Fe3SnC (Pm-3m): theory against experiment

Lattice constant a. Calculations give 3.794 Å with r2SCAN and 3.782 Å with PBEsol. Experiment gives 3.85 Å (fcc ordered ternary carbide, X-ray diffraction) and 3.86 Å (perovskite).